Simulation summary

Task: estimate the DFT (r2SCAN) result for WNi₄/AlGaN₂(000-1).
Answer: specific interface energy γ_i 2.61 J m-2

Task: estimate the DFT (r2SCAN) result for Hf5Sn3 on SiGe(110).
Answer: specific interface energy γ_i -0.13 J m-2